Simulation summary

Formula  Space group  System  Method  Remark  Result
Hg3S2Se  Cm, no. 8  (0 1 0) slab, 6.3-Å-thick slab  hybrid DFT (HSE06)  -  calculated lowest direct bandgap 1.634 eV
ordered Hf0.5Ti0.5Si  P21/m, no. 11  (1 1 0) slab, 12.0-Å-thick slab  DFT-PBE  -  electron work function 3.35 eV
GeSi4C  P3m1, no. 156  neutral silicon-site vacancy (V_Si) (site 3 of 4), vs. pure elements, 24 atoms/cell  r²SCAN+rVV10  doubtful: it includes the strain energy of another functional's geometry  E_form 2.65 eV
ordered WSe1.5Te0.5  P3m1, no. 156  arsenic atom occupying a selenium lattice site (As_Se) (site 3 of 3), 8.33% As doping  DFT-PBE  -  calculated max. energy gap near E_F 0.449 eV; calculated energy of the lowest unoccupied state relative to the highest occupied state 0.000 eV